{"formula": "CoVP₂O₈", "sg": "P2₁/m, monoclinic", "xc": "PBE+U", "cell length a [Å]": 4.895, "unit-cell parameter b [Å]": 5.944, "c [Å]": 9.901, "conventional unit-cell parameter β [deg]": 90.60}
{"formula": "Ti₃Co₃Si₂Ge", "sg": "P-6, hexagonal", "case": "ε_biax = -1% in the (0001) plane", "xc": "PBE", "cell length a [Å]": 6.028, "c [Å]": 3.738, "crystal density [g/cm3]": 6.342, "mean nearest-neighbour distance [Å]": 2.409, "smallest first-neighbour distance of titanium [Å]": 2.565, "largest Ti–ligand distance in the first coordination shell [Å]": 3.150}